Simulation summary

compound  space group  functional  result
Pt2RhSi6  Immm, #71  r²SCAN  ΔE_f -0.49 eV atom⁻¹
Ge2NbOF7  Pc  r2SCAN+rVV10  net magnetic moment μ 0.00 μB/atom